Calculated properties

gaseous SiFCl3, name: trichlorofluorosilane / binary-encounter-Bethe (BEB) theory on G0W0 levels//ωB97X-D3(BJ) (remark: not checked against measurements) / total ionization cross section at an incident electron energy of 200 eV 9.98 Å² / total ionization cross section at an incident electron energy of 500 eV 5.88 Å² / total ionization cross section at an incident electron energy of 1000 eV 3.56 Å²
gaseous GaHF2, name: difluorohydridogallium / binary-encounter-Bethe (BEB) theory on G0W0 levels//ωB97X-D3(BJ) (remark: not checked against measurements) / total ionization cross section at an incident electron energy of 200 eV 5.19 Å² / total ionization cross section at an incident electron energy of 500 eV 3.57 Å² / total ionization cross section at an incident electron energy of 1000 eV 2.35 Å²